DFT results

BaF₆Hf (Cmme)
functional: r²SCAN with HSE06 band edges
remark: only lower bounds
n type limit below conduction band: 1.93 eV